Computed values

strained cells' stresses (r²SCAN+rVV10) predicts that CdTe3 (Cc, No. 9) (temperature: 600, bands: hse06, carriers: holes, doping: 19) has a longitudinal elastic constant supplied to AMSET of 45 GPa.
r²SCAN predicts that the (110) surface of Fe2CoIr (Fm-3m) has a surface energy γ of 2.36 J/m2.
r²SCAN predicts that LaPo (lanthanum polonide) (Fm-3m, No. 225) has a volume of 36.7 A^3/atom.
GGA-PBEsol gives Ni2TiTe2 (P-3m1, No. 164) a theoretical bandgap energy of 0.00 eV.
HSE gives AuInO2 (R-3m) a theoretical bandgap energy of 1.04 eV.
HSE predicts that Al2Si5C5N2 (R3m, No. 160) has a smallest HSE06 direct gap between the first and second conduction bands near the band edge (up to 5 eV) of 0.86 eV.
LDA gives the (111) surface plane of ScZr2Rh2PtIn3 (Amm2, No. 38) a surface energy γ of 1.63 J/m2.
r²SCAN predicts that LaErSc2O6 (Pmc2_1, No. 26) (remark: 4f moments left out) has a net magnetic moment μ of 0.00 μB/atom.
GGA-PBEsol predicts that HoRu3B2 (P6/mmm, No. 191) has a phonon-limited resistivity along the most conductive direction at 300 K of 22.52 micro-ohm cm, a ratio of the largest to the smallest principal resistivity of 2.10, a resistivity due to phonon scattering at 77 K, calculated with Ziman's formula of 6.12 micro-ohm cm, a temperature coefficient of resistivity (TCR) due to electron-phonon scattering at 300 K of 0.367 % per K, a τ_Drude(300 K) of 6.8 fs and a PBEsol plasma energy of 4.56 eV.
r²SCAN predicts that YSF (yttrium fluorosulfide) (P-6m2, No. 187) (temperature: 300, grain: 20) has a max. principal κL (300 K, BTE, r2SCAN) of 7.64 W/(m·K), a κL (avg., isotopically pure, 300 K, r2SCAN-BTE) of 7.40 W/(m·K), a four-phonon (4ph) share of scattering among the phonons responsible for heat transport at 300 K from the Peierls–Boltzmann equation in r2SCAN of 5.0 %, a phonon mean free path at 50% cumulative lattice thermal conductivity at 300 K (BTE, r2SCAN) of 16.6 nm, a lattice thermal conductivity along the a axis at 300 K from the Boltzmann transport equation with r2SCAN of 7.26 W/(m·K) and a phonon thermal conductivity along b at 300 K from r²SCAN Boltzmann transport calculations of 7.26 W/(m·K).
AMSET without the carriers' screening of phonons (r²SCAN's bands fitted to HSE06's, with spin-orbit coupling) gives Sb2TeSe2 (R3m) (temperature: 600, bands: hse06, carriers: electrons, doping: 19) an intrinsic electron–polar-phonon scattering rate at 600 K of 56.2 per ps and a Seebeck coefficient calculated with AMSET at 600 K and an electron concentration of 10¹⁹ cm⁻³ of -143 μV/K.
r²SCAN gives Mg2RhSb (F-43m, No. 216) a net magnetic moment μ of 0.00 μB/atom.